Ca1 Co1 La2 Sr1 in P4/mmm, tetragonal; r²SCAN; shortest La–Co bond length 2.69 angstrom; shortest Sr–Co bond length 3.13 angstrom; shortest Sr–Ca bond length 3.81 angstrom
Mo2 Pd4 Pt3 in P-1, triclinic; r²SCAN; nearest-neighbour Mo–Mo distance 2.65 angstrom; nearest-neighbour Pd–Pd distance 2.71 angstrom; nearest-neighbour Pt–Pt distance 2.71 angstrom
TiIr in Cmcm; r²SCAN; shortest Ti–Ir bond length 2.53 angstrom
Ca2 Mg1 Zn2 in C2/c, monoclinic; r²SCAN; nearest-neighbour Zn–Zn distance 2.51 angstrom; shortest Mg–Zn bond length 2.83 angstrom; shortest Ca–Zn bond length 3.20 angstrom
ErS in Fm-3m; r²SCAN; shortest Er–S bond length 2.72 angstrom
Cl8 H2 Na1 Tc1 in C2/m, monoclinic; r²SCAN+rVV10; shortest H–Cl bond length 1.30 angstrom; shortest Tc–Cl bond length 2.30 angstrom; shortest Na–Cl bond length 2.77 angstrom
Cr1 Si1 Ti1 in P4/nmm, tetragonal; r²SCAN; nearest-neighbour Cr–Cr distance 2.52 angstrom; shortest Cr–Si bond length 2.53 angstrom; shortest Ti–Si bond length 2.58 angstrom
Ga2 Ti5 V1 in P-4m2, tetragonal; r²SCAN; nearest-neighbour Ti–Ti distance 2.50 angstrom; shortest Ti–V bond length 2.51 angstrom; shortest Ti–Ga bond length 2.78 angstrom
CsNiScBr6 in P312; r²SCAN+U+rVV10; shortest Ni–Br bond length 2.57 angstrom; shortest Sc–Br bond length 2.64 angstrom; shortest Cs–Br bond length 3.56 angstrom
Co1 Rh1 Sc2 in Fm-3m, cubic; r²SCAN; shortest Sc–Co bond length 2.76 angstrom; shortest Sc–Rh bond length 2.76 angstrom
O6 Pt1 Rb2 Se2 in C2/m, monoclinic; r²SCAN+rVV10; shortest Se–O bond length 1.66 angstrom; shortest Pt–O bond length 2.01 angstrom; shortest Rb–O bond length 2.76 angstrom
P1 S1 Sc2 in R-3m, rhombohedral; r²SCAN; shortest Sc–P bond length 2.60 angstrom; shortest Sc–S bond length 2.67 angstrom
Ba3 Ga2 In2 Pt4 in P-3m1, trigonal; r²SCAN; shortest Pt–Ga bond length 2.58 angstrom; shortest Pt–In bond length 2.67 angstrom; shortest Ba–Pt bond length 3.31 angstrom
As2 S1 Se3 Sn6 in C2/m, monoclinic; r²SCAN+rVV10; shortest Sn–As bond length 2.85 angstrom; shortest Sn–S bond length 2.88 angstrom; shortest Sn–Se bond length 2.91 angstrom
Ag2TaSbO6 in Fm-3m; r²SCAN; shortest Sb–O bond length 1.96 angstrom; shortest Ta–O bond length 1.97 angstrom; shortest Ag–O bond length 2.78 angstrom
Fr2NaPuI6 in Fm-3m; r²SCAN+rVV10; shortest Pu–I bond length 3.06 angstrom; shortest Na–I bond length 3.07 angstrom; shortest Fr–I bond length 4.33 angstrom
C14H15F6IrO in P-1, triclinic; r²SCAN+rVV10; shortest H–C bond length 1.09 angstrom; shortest C–O bond length 1.15 angstrom; shortest C–F bond length 1.33 angstrom; nearest-neighbour C–C distance 1.43 angstrom; shortest Ir–C bond length 1.84 angstrom
Nd2Co15Ga2 in R-3m; r²SCAN; nearest-neighbour Co–Co distance 2.38 angstrom; shortest Co–Ga bond length 2.54 angstrom; shortest Nd–Co bond length 2.92 angstrom
cubic Laves phase GdPt2; r²SCAN; nearest-neighbour Pt–Pt distance 2.71 angstrom; shortest Gd–Pt bond length 3.18 angstrom
I6 O18 Pd1 Rb2 in R-3, rhombohedral; r²SCAN; shortest I–O bond length 1.80 angstrom; shortest Pd–O bond length 1.99 angstrom; shortest Rb–O bond length 2.90 angstrom
B2 Ir1 La2 N2 Ru1 in P-4m2, tetragonal; r²SCAN; shortest B–N bond length 1.48 angstrom; shortest Ir–B bond length 2.24 angstrom; shortest Ru–B bond length 2.24 angstrom; shortest La–N bond length 2.52 angstrom
MgNiIrGa in F-43m; r²SCAN; shortest Mg–Ir bond length 2.59 angstrom; shortest Mg–Ni bond length 2.59 angstrom; shortest Ni–Ga bond length 2.59 angstrom
RbNp3O9 in Pm; r²SCAN; shortest Np–O bond length 1.90 angstrom; shortest Rb–O bond length 3.09 angstrom
In7Sn3Bi2 in P2/m; r²SCAN; nearest-neighbour In–In distance 3.00 angstrom; shortest In–Sn bond length 3.08 angstrom; shortest In–Bi bond length 3.12 angstrom; nearest-neighbour Sn–Sn distance 3.24 angstrom
Ag1 B2 F8 in C2/m, monoclinic; r²SCAN+rVV10; shortest B–F bond length 1.36 angstrom; shortest Ag–F bond length 2.07 angstrom
Ni1 Sn7 Y3 in Amm2, orthorhombic; r²SCAN; shortest Ni–Sn bond length 2.45 angstrom; nearest-neighbour Sn–Sn distance 2.92 angstrom; shortest Y–Sn bond length 3.17 angstrom
Ca2 P3 Rh3 in Immm, orthorhombic; r²SCAN; nearest-neighbour P–P distance 2.27 angstrom; shortest Rh–P bond length 2.29 angstrom; shortest Ca–Rh bond length 2.98 angstrom; shortest Ca–P bond length 3.01 angstrom
Ag3 Ca2 Ga4 Mg1 in P-4m2, tetragonal; r²SCAN; shortest Ag–Ga bond length 2.54 angstrom; shortest Mg–Ga bond length 2.73 angstrom; shortest Ca–Ag bond length 3.22 angstrom
ordered Hf0.5Ti0.5As in P-3m1, trigonal; r²SCAN; shortest Ti–As bond length 2.55 angstrom; shortest Hf–As bond length 2.65 angstrom
Sr1 Te3 in P-421m, tetragonal; r²SCAN+rVV10; nearest-neighbour Te–Te distance 2.82 angstrom; shortest Sr–Te bond length 3.52 angstrom
Ca1 N8 Si6 in Imm2, orthorhombic; r²SCAN; shortest Si–N bond length 1.68 angstrom; shortest Ca–N bond length 2.39 angstrom
Ag2 Ge1 Se4 Sn1 in Pmn21, orthorhombic; r²SCAN+rVV10; shortest Ge–Se bond length 2.35 angstrom; shortest Ag–Se bond length 2.64 angstrom; shortest Sn–Se bond length 2.72 angstrom